## CoSn (No. 191), CoSn-type structure, in shear on (0001) along [-12-10], other stresses relaxed
DFT (r2SCAN) results
remark: run without spin, though a magnetic state lies lower at the highest stress
strain energy (at 21% shear strain): 157.4 meV/atom
strain energy (at 24.5% shear strain): 202.9 meV/atom
strain energy (at 28% shear strain): 249.4 meV/atom
strain energy (at 31.5% shear strain): 295.8 meV/atom
strain energy (at 35% shear strain): 340.6 meV/atom

## cobalt metal (No. 194), in tension along [10-10], other stresses relaxed
DFT-PBEsol results
remark: past the first instability in PBEsol
strain energy (at 12.5% tensile strain): 122.1 meV/atom
strain energy (at 15% tensile strain): 164.7 meV/atom
strain energy (at 17.5% tensile strain): 209.5 meV/atom
strain energy (at 20% tensile strain): 255.4 meV/atom
strain energy (at 22.5% tensile strain): 301.6 meV/atom
strain energy (at 25% tensile strain): 347.6 meV/atom

## germanium(II) telluride (No. 160), polar rhombohedral structure, in shear on (11-20) along [-1101], other stresses relaxed
DFT (r2SCAN) results
remark: the structure may change to another form before the highest stress
strain energy (at 12.2% shear strain): 36.0 meV/atom
strain energy (at 14% shear strain): 43.4 meV/atom

## indium metal (No. 139), body-centred tetragonal structure, in shear on (011) along [100], other stresses relaxed
DFT (r2SCAN) results
remark: in r2SCAN the structure is unstable, or nearly so, even before it's strained; past the peak, where the crystal may have given way
strain energy (at 7.9% shear strain): 2.5 meV/atom